DFT results

crystal & space group & theory & longitudinal speed of sound in a polycrystal [km/s] & transverse speed of sound in a polycrystal [km/s] & elastic Debye temperature [K] \\
\hline
Sn$_{2}$Zn & No. 225 & PET-OMat-S (machine-learned potential) & 3.135 & 1.268 & 144.7 \\
ZnCuYLa & No. 216 & PET-MAD-S 1.6 (machine-learned potential) & 3.719 & 1.865 & 217.8 \\
PbSn$_{4}$GeSi$_{2}$ & No. 82 & DFT-LDA & 4.147 & 2.440 & 264.4 \\
LiScCu4 & F-43m & PET-OMAD-S (machine-learned potential) & 5.047 & 2.664 & 371.4 \\